We ran PBEsol on NaMg4Sb3 (space group R-3m) and found that its elastic constant C13 is 14.57 GPa, its elastic constant C33 is 41.08 GPa, its elastic constant C44 is 17.73 GPa, its Poisson's ratio (Hill average) is 0.242, its longitudinal speed of sound in a polycrystal is 3.972 km/s and its transverse speed of sound in a polycrystal is 2.317 km/s.
We ran r²SCAN on HgZn3S2Se2 (space group Pm) (ε = +3% along [100], all other strain components zero) (remark: without LO-TO splitting) and found that its highest zone-center phonon is 305 cm⁻¹.
When Ni2CuAl (space group I4/mmm) (biaxial ε_∥ = -1%, (001) plane) is calculated with LDA, the theoretical band gap is 0.00 eV.
When NiZrF6 (space group Fm-3m) (biaxial ε_∥ = +0.75%, (001) plane) is calculated with r²SCAN, the magnetic moment is 0.25 μB per atom.
When InGaY4Sb6 (space group Cm) is calculated with HISS, the volume is 34.8 Å³ per atom.
When ScInBiO2 (space group I4mm) (biaxial ε_∥ = +2.4%, (001) plane) is calculated with PBEsol, the density of states within about 0.2 eV of the Fermi level is 0.234 states/eV per atom, the energy relative to the unstrained cell is 11.40 meV/atom and the mean in-plane stress, positive in tension is 4.067 GPa.
We ran r²SCAN on Be3Zn3S5Se (space group P3m1) (biaxial ε_∥ = +1%, (0001) plane) and found that its static dielectric constant is 8.3.
When CuAgZnSiS4 (space group I-4) is calculated with PBEsol, the volume is 18.8 Å³ per atom.
We ran r²SCAN on TiW2MoSi8 (space group Cmmm) and found that its density of states within about 0.4 eV of the Fermi level is 0.227 states/eV per atom.
We ran r²SCAN on RbCaH2F (space group P4/mmm) (+1.6% uniaxial strain along [100]) and found that its static dielectric constant is 11.0.
We ran r²SCAN on ordered Rb0.5Li2.5Bi (space group P3m1) and found that its formation energy is -0.58 eV per atom.
We ran PET-OMat-S (machine-learned potential) on Ru2AgCu3 (space group Amm2) (under 1.5 GPa) and found that its lowest optical phonon at the zone centre (negative if imaginary) is 54.58 cm⁻¹.
We ran HISS on Fe3Si (space group Fm-3m) and found that its theoretical band gap is 0.00 eV. In experiments on it, the band gap is 0 eV (metallic, no gap).
When Ag2PdS2 (space group Cmc2_1) is calculated with SevenNet-l3i5 (machine-learned potential) (remark: doubtful: it relaxed to a cell whose proportions differ from the given one's by over 8%), the formation energy is -0.14 eV per atom.
When CsInBr3 (space group Imm2) is calculated with PBEsol, the electron effective mass is 1.13 electron masses.
We ran HSE06 on B20 NiSi (space group P213) (-2.4% uniaxial strain along [001]) and found that its lowest optical phonon at the zone centre (negative if imaginary) is 73.64 cm⁻¹.
We ran r²SCAN on niggliite (PtSn) (biaxial ε_∥ = -0.75%, (0001) plane) and found that its lattice constant a is 4.105 Å, its lattice constant c is 5.502 Å, its density is 12.98 g/cm³, its mean distance to the nearest neighbour is 2.740 Å, its shortest distance from Pt to its first shell of neighbours is 2.740 Å and its longest distance from Pt to its first shell of neighbours is 2.751 Å. Measurements on unstrained PtSn (NiAs type, P63/mmc) find a = 4.1, c = 5.42 Å. Measurements on unstrained PtSn (niggliite, nickeline group, P63/mmc) find a density of 13.18 g/cm³.
When Mg2C (space group Fm-3m) is calculated with AFQMC, the cohesive energy is 3.408 eV/atom.
When MgRh5 (space group R32) (biaxial ε_∥ = +1.2%, (0001) plane) is calculated with PBEsol (remark: without LO-TO splitting), the highest zone-center phonon is 337 cm⁻¹.
We ran PET-OMat-S (machine-learned potential) on AgPdIn2Bi2 (space group F222) (remark: without LO-TO splitting) and found that its highest zone-center phonon is 138 cm⁻¹.
When sphalerite-type CdSe (biaxial ε_∥ = -1%, (110) plane) is calculated with HSE06, the density is 5.539 g/cm³, the mean distance to the nearest neighbour is 2.648 Å, the shortest distance from Cd to its first shell of neighbours is 2.648 Å, the longest distance from Cd to its first shell of neighbours is 2.654 Å and the strain normal to the (110) plane is 0.970 %. Experimentally, unstrained CdSe (zinc blende, F-43m) has a density of 5.66 g/cm³.
We ran r²SCAN on CsCuSe (space group Cmcm) (-1.2% axial strain in the [100] direction) and found that its lowest optical phonon at the zone centre (negative if imaginary) is 22.79 cm⁻¹, its mean electronic relative permittivity is 4.037 and its long-wavelength refractive index (mean over directions) is 2.009.
When Rh3Sn (space group Fmmm) is calculated with HSE06, the theoretical band gap is 0.00 eV.
When CsRbPb2STe2 (space group Cm) (shear strain of +3.6% between the [001] and [010] directions) is calculated with r²SCAN, the energy relative to the unstrained cell is 1.195 meV/atom and the shear stress is 0.243 GPa.